According to r²SCAN on HSE06 geometries, Y on Zr's site next to a vacancy of O in monoclinic ZrO2 (space group P21/c) (charge 0, spin 1/2, on the O site with 3 Zr at a mean 2.09 Å, about C1 symmetry, nucleus: Zr with 6 O at 2.04 to 2.26 Å, with the most spin) (remark: hardly checked against measurements for such a metal; the orbital term is left out, and may be large; the isotropic part lacks core polarization; in a test radical the isotropic part was over 25% off the all-electron value) has a ⁹¹Zr anisotropic hyperfine coupling constant b (A∥ = a + 2b) of -14.7 MHz.